First-principles data

Calculations on the (100) surface of Mg2Zn2Al (space group No. 127) (9.9 Å film) with DFT-LDA yield a D(E) averaged from about 0.2 eV below to about 0.2 eV above EF of 0.425 states/eV per atom.
Calculations on the (100) surface of D023 MgAg3 (space group I4/mmm) (6.1 Å film) with HSE yield a D(E) averaged from about 0.2 eV below to about 0.2 eV above EF of 0.286 states/eV per atom.
With GGA-PBEsol, we obtain for the (100) surface of CoPt8 (space group No. 139) (12.4 Å film) a D(E) averaged from about 0.2 eV below to about 0.2 eV above EF of 1.500 states/eV per atom, a spin polarisation in the vicinity of the Fermi level of -25.92 % and a largest local magnetic moment (spin contribution) of 2.143 μ_B.
With r²SCAN, we obtain for the (100) surface of VGa3 (space group No. 139) (3.7 Å film) a D(E) averaged from about 0.2 eV below to about 0.2 eV above EF of 0.643 states/eV per atom and a largest local magnetic moment (spin contribution) of 2.476 μ_B.
With GGA-PBEsol, we obtain for the (11-20) surface of CuS2 (space group No. 166) (12.7 Å film) a D(E) averaged from about 0.2 eV below to about 0.2 eV above EF of 0.453 states/eV per atom.
Calculations on the (001) surface of VP4 (space group No. 12) (19.5 Å film) with optB86b-vdW yield a D(E) averaged from about 0.2 eV below to about 0.2 eV above EF of 0.381 states/eV per atom.
Calculations on the (100) surface of TiTa2NbC4 (space group No. 119) (6.6 Å film) with r²SCAN+SOC yield a D(E) averaged from about 0.2 eV below to about 0.2 eV above EF of 0.306 states/eV per atom.
With HSE, we obtain for the (100) surface of HfPd5Cu2 (space group No. 139) (4.0 Å film) a D(E) averaged from about 0.2 eV below to about 0.2 eV above EF of 0.126 states/eV per atom.